First-principles data

cubic AlAs (F-43m, #216), Mn_Al substitutional defect in the Al core of a 60° full dislocation, Burgers vector 1/2⟨110⟩, line along ⟨110⟩, glide plane (111), core structure: glide set, with a 5/7 ring and a single period, one defect per 16.1 Å of line; r2SCAN; shortest interatomic distance from Mn in the bulk crystal (charge state -1) 2.51 angstrom; Lowdin charge of Mn, bulk defect in charge state -1 1.09 e; Hirshfeld magnetic moment of Mn in the bulk in charge state -1 4.40 μ_B